First-principles data

Au4 Ca1 Si1 [Cmcm] by DFT (r2SCAN) -> resistivity times mean free path along worst axis 28.4 ×10⁻¹⁶ Ω m²
Pd8 Pt1 Zn2 [C2/m] by DFT (r2SCAN) -> resistivity times mean free path along worst axis 15.5 ×10⁻¹⁶ Ω m²
Ga1 V2 [Cmcm] by DFT (r2SCAN) -> resistivity times mean free path along worst axis 23.2 ×10⁻¹⁶ Ω m²
Ag2 S4 Sn1 Y1 [P2/m] by DFT (r2SCAN) -> resistivity times mean free path along worst axis 54.6 ×10⁻¹⁶ Ω m²
Al3 Cu2 Pd1 Y3 [P-62m] by DFT (r2SCAN) -> resistivity times mean free path along worst axis 15.8 ×10⁻¹⁶ Ω m²
Ca1 Cu1 Sb2 Sr1 [Cmc2_1] by r²SCAN+rVV10 -> resistivity times mean free path along worst axis 64.2 ×10⁻¹⁶ Ω m²
Pb3 Pd5 [C2/c] by DFT (r2SCAN) -> resistivity times mean free path along worst axis 19.6 ×10⁻¹⁶ Ω m²
Cu1 In8 Mg2 [P4/mmm] by DFT (r2SCAN) -> resistivity times mean free path along worst axis 10.3 ×10⁻¹⁶ Ω m²
Ba2 Pd6 Sb1 Te1 [C2/m] by DFT (r2SCAN) -> resistivity times mean free path along worst axis 39.4 ×10⁻¹⁶ Ω m²
ScCoRh2C [P4/mmm] by DFT (r2SCAN) -> resistivity times mean free path along worst axis 40.5 ×10⁻¹⁶ Ω m²
Ag6 Au5 [C2/m] by DFT (r2SCAN) -> resistivity times mean free path along worst axis 17.0 ×10⁻¹⁶ Ω m²
As3 Mg1 Pt4 Sr2 [P-4m2] by DFT (r2SCAN) -> resistivity times mean free path along worst axis 22.5 ×10⁻¹⁶ Ω m²
Dy5Si3B [P63/mcm] by DFT (r2SCAN) -> resistivity times mean free path along worst axis 47.2 ×10⁻¹⁶ Ω m²
Y3AgN [Imma] by DFT (r2SCAN) -> resistivity times mean free path along worst axis 27.6 ×10⁻¹⁶ Ω m²
Hf1 Sb2 Sr1 [R-3m] by r²SCAN+rVV10 -> resistivity times mean free path along worst axis 78.0 ×10⁻¹⁶ Ω m²
Au2BiTe [R-3m] by r²SCAN+rVV10 -> resistivity times mean free path along worst axis 9.97 ×10⁻¹⁶ Ω m²
Ir1 La6 S2 Se3 [C2/m] by r²SCAN+rVV10 -> resistivity times mean free path along worst axis 43.4 ×10⁻¹⁶ Ω m²
La6Sn2BiSe3 [C2/m] by r²SCAN+rVV10 -> resistivity times mean free path along worst axis 54.9 ×10⁻¹⁶ Ω m²
Y2CuZn [P4/mmm] by DFT (r2SCAN) -> resistivity times mean free path along worst axis 16.1 ×10⁻¹⁶ Ω m²
Au1 Nb4 Ta4 [I4/mmm] by DFT (r2SCAN) -> resistivity times mean free path along worst axis 13.2 ×10⁻¹⁶ Ω m²
Eu1 H5 La1 [I4_1md] by DFT (r2SCAN) -> resistivity times mean free path along worst axis 95.7 ×10⁻¹⁶ Ω m², spin polarisation of current -29 %
Mo1 Pd3 V1 [C2/m] by DFT (r2SCAN) -> resistivity times mean free path along worst axis 23.3 ×10⁻¹⁶ Ω m²
Fe1 Mo1 Pt2 [I4/mmm] by DFT (r2SCAN) -> resistivity times mean free path along worst axis 14.5 ×10⁻¹⁶ Ω m², spin polarisation of current -28 %
La2 S4 Y3 [C2/m] by DFT (r2SCAN) -> resistivity times mean free path along worst axis 26.6 ×10⁻¹⁶ Ω m²